Computed values

Q: What does r2SCAN on r2SCAN+rVV10 geometries give for a surface Co atom (bonded to 9 Co, and to Cl and Al of the adsorbate; level with the adsorbate-free surface's top heavy atom) beside intact adsorbed AlMe2Cl on clean Co(0001) surface (at a coverage of 1.19/nm²) (remark: partly dissociated, with a bond stretched by over 18%; at best metastable, as a reacted form is lower)?
A: The Q_Bader of Co (ground state) is -0.08 e, the Co Bader charge (core-hole state, incl. hole charge) is -0.13 e, the local spin magnetic moment on Co in the ground state is 1.73 Bohr magnetons and the Co atomic spin moment (core-hole state) is 0.45 Bohr magnetons.